DFT (r2SCAN) predicts that PScTeY (R3m) has an absorption cross section per unit volume of a small sphere in water from 400 to 700 nm of 11 μm²/μm³ and an absorption cross section per unit volume of a small sphere in water from 700 to 1350 nm of 4.8 μm²/μm³.

DFT (r2SCAN) predicts that B$_{3}$Ir$_{4}$Zn (Pmmm) has an absorption cross section per unit volume of a small sphere in water from 400 to 700 nm of 13 μm²/μm³ and an absorption cross section per unit volume of a small sphere in water from 700 to 1350 nm of 8.1 μm²/μm³.

DFT (r2SCAN) predicts that LaMg$_{5}$Ni (Cmcm) has an absorption cross section per unit volume of a small sphere in water from 400 to 700 nm of 16 μm²/μm³ and an absorption cross section per unit volume of a small sphere in water from 700 to 1350 nm of 3.7 μm²/μm³.

DFT (r2SCAN) gives CMg$_{2}$ScSn (P4/mmm) an absorption cross section per unit volume of a small sphere in water from 400 to 700 nm of 20 μm²/μm³ and an absorption cross section per unit volume of a small sphere in water from 700 to 1350 nm of 8.1 μm²/μm³.

DFT (r2SCAN) predicts that Ca2Rh (C2/m) has an absorption cross section per unit volume of a small sphere in water from 400 to 700 nm of 24 μm²/μm³ and an absorption cross section per unit volume of a small sphere in water from 700 to 1350 nm of 7.4 μm²/μm³.

DFT (r2SCAN) gives HfNb$_{5}$ (Cmmm) an absorption cross section per unit volume of a small sphere in water from 400 to 700 nm of 15 μm²/μm³ and an absorption cross section per unit volume of a small sphere in water from 700 to 1350 nm of 3.6 μm²/μm³.

DFT (r2SCAN) gives Pu3Pd4 (R-3) an absorption cross section per unit volume of a small sphere in water from 400 to 700 nm of 17 μm²/μm³ and an absorption cross section per unit volume of a small sphere in water from 700 to 1350 nm of 4.7 μm²/μm³.

DFT (r2SCAN) predicts that GeS$_{2}$Ta (P6$_{3}$/mmc) has an absorption cross section per unit volume of a small sphere in water from 400 to 700 nm of 16 μm²/μm³ and an absorption cross section per unit volume of a small sphere in water from 700 to 1350 nm of 8.7 μm²/μm³.

DFT (r2SCAN) gives C$_{3}$N$_{2}$Zr$_{5}$ (R$\bar{3}$m) an absorption cross section per unit volume of a small sphere in water from 400 to 700 nm of 16 μm²/μm³ and an absorption cross section per unit volume of a small sphere in water from 700 to 1350 nm of 16 μm²/μm³.

DFT (r2SCAN) predicts that Y4RhSe2S (P2/m) has an absorption cross section per unit volume of a small sphere in water from 400 to 700 nm of 15 μm²/μm³ and an absorption cross section per unit volume of a small sphere in water from 700 to 1350 nm of 15 μm²/μm³.

DFT (r2SCAN) predicts that P$_{3}$S$_{2}$SnY$_{6}$ (C2/m) has an absorption cross section per unit volume of a small sphere in water from 400 to 700 nm of 13 μm²/μm³ and an absorption cross section per unit volume of a small sphere in water from 700 to 1350 nm of 11 μm²/μm³.

DFT (r2SCAN) predicts that Rh$_{2}$Ta$_{5}$V (P$\bar{4}$m2) has an absorption cross section per unit volume of a small sphere in water from 400 to 700 nm of 9.7 μm²/μm³ and an absorption cross section per unit volume of a small sphere in water from 700 to 1350 nm of 2.9 μm²/μm³.

r2SCAN+rVV10 gives Te (Pm-3m) an absorption cross section per unit volume of a small sphere in water from 400 to 700 nm of 1.4 μm²/μm³ and an absorption cross section per unit volume of a small sphere in water from 700 to 1350 nm of 0.24 μm²/μm³.

DFT (r2SCAN) predicts that ScPdZn (I4mm) has an absorption cross section per unit volume of a small sphere in water from 400 to 700 nm of 15 μm²/μm³ and an absorption cross section per unit volume of a small sphere in water from 700 to 1350 nm of 6.8 μm²/μm³.

DFT (r2SCAN) predicts that Rh$_{4}$Sc$_{3}$ (R$\bar{3}$) has an absorption cross section per unit volume of a small sphere in water from 400 to 700 nm of 16 μm²/μm³ and an absorption cross section per unit volume of a small sphere in water from 700 to 1350 nm of 4.4 μm²/μm³.

DFT (r2SCAN) predicts that ordered ZrZnIn$_{0.5}$Ga$_{0.5}$ (P$\bar{6}$m2) has an absorption cross section per unit volume of a small sphere in water from 400 to 700 nm of 12 μm²/μm³ and an absorption cross section per unit volume of a small sphere in water from 700 to 1350 nm of 4.8 μm²/μm³.

DFT (r2SCAN) predicts that SbTmZr (I4/mmm) has an absorption cross section per unit volume of a small sphere in water from 400 to 700 nm of 16 μm²/μm³ and an absorption cross section per unit volume of a small sphere in water from 700 to 1350 nm of 8.1 μm²/μm³.

DFT (r2SCAN) predicts that BaIn$_{8}$Ir$_{2}$ (C2/m) has an absorption cross section per unit volume of a small sphere in water from 400 to 700 nm of 14 μm²/μm³ and an absorption cross section per unit volume of a small sphere in water from 700 to 1350 nm of 4.4 μm²/μm³.

DFT (r2SCAN) gives NiSc$_{3}$Zn$_{2}$ (P4/mmm) an absorption cross section per unit volume of a small sphere in water from 400 to 700 nm of 18 μm²/μm³ and an absorption cross section per unit volume of a small sphere in water from 700 to 1350 nm of 11 μm²/μm³.

DFT (r2SCAN) gives Pd$_{2}$Sc (Pnma) an absorption cross section per unit volume of a small sphere in water from 400 to 700 nm of 14 μm²/μm³ and an absorption cross section per unit volume of a small sphere in water from 700 to 1350 nm of 5.9 μm²/μm³.

DFT (r2SCAN) gives GeNiRuZn (Pmmm) an absorption cross section per unit volume of a small sphere in water from 400 to 700 nm of 18 μm²/μm³ and an absorption cross section per unit volume of a small sphere in water from 700 to 1350 nm of 4.9 μm²/μm³.

DFT (r2SCAN) gives GeP$_{3}$S$_{4}$Y$_{8}$ (R$\bar{3}$m) an absorption cross section per unit volume of a small sphere in water from 400 to 700 nm of 13 μm²/μm³ and an absorption cross section per unit volume of a small sphere in water from 700 to 1350 nm of 20 μm²/μm³.

DFT (r2SCAN) predicts that BiHf$_{2}$Zr (P2$_{1}$/m) has an absorption cross section per unit volume of a small sphere in water from 400 to 700 nm of 13 μm²/μm³ and an absorption cross section per unit volume of a small sphere in water from 700 to 1350 nm of 5.4 μm²/μm³.

DFT (r2SCAN) gives Au$_{3}$ScZn$_{2}$ (P$\bar{3}$m1) an absorption cross section per unit volume of a small sphere in water from 400 to 700 nm of 22 μm²/μm³ and an absorption cross section per unit volume of a small sphere in water from 700 to 1350 nm of 2.9 μm²/μm³.